Computed values

Crystal & Case & Functional & Remark & Result \\
\hline
β-ZrF₄ (100) facet & top Zr atom (originally bonded to 6 F) carrying 2 acnac (the surface has 2 F fewer; acnac = 4-iminopent-2-en-2-olate), 1.54 nm² supercell & r2SCAN+rVV10 & a state may be metastable; crowded by its periodic images & Bader charge of the Zr atom 2.81 e; total Bader charge of the ligands -1.02 e; outward displacement of the Zr atom 0.15 Å; length of the Zr atom's shortest bond to the surface 2.12 Å; number of the Zr atom's remaining bonds to the surface 5 \\
Ti-substituted α-Ga₂O₃ (R-3c) ([Ti] = 2.6×10²¹ cm⁻³, 6.25% of Ga sites) & periodic neutral dopants, r2SCAN lattice of the undoped material, dopant site symmetry 1, SOC not included & HSE06 on r2SCAN geometries & not checked against measurements & calculated band gap of the undoped host 4.616 eV \\
reaction SiH3N(CH3)2* → N(CH3)2* + SiH3* on Si-terminated IrSi(011) (axes b < a < c) precovered with 19.1 Ir per nm² & supercell area of 1.57 nm² & RPBE//rev-vdW-DF2 & it may split as it lands; only an estimate, as no saddle converged; a reactant or product has no intact minimum; further bonds break past the saddle & activation barrier from the adsorbed reactant 0.28 eV \\
monoclinic hafnium oxide & N-In pair (N_O–In_Hf), charge +1, spin 1/2, on the O site with 3 Hf at a mean 2.08 Å, about C1 symmetry, nucleus: In with 6 O at 2.09 to 2.31 Å, part of the defect, 3.1 Å from the atom with the most spin & PBEsol on HSE06 geometries & the isotropic part lacks core polarization & isotropic ¹¹⁵In hyperfine coupling a 0.84 MHz; axial ¹¹⁵In hyperfine coupling b (A∥ = a + 2b) 0.43 MHz \\